First-principles data

compound & symmetry & functional & result \\
\hline
BiSbS3 & C2/m & r2SCAN+D3(BJ) & average distance from Bi to its 3 nearest neighbors 2.599 Å \\
BiSb$_{7}$Te$_{3}$Se$_{3}$ & Cm, no. 8 & PBE & average distance from Bi to its 3 nearest neighbors 2.996 Å; average distance from Sb to its 3 nearest neighbors 2.943 Å \\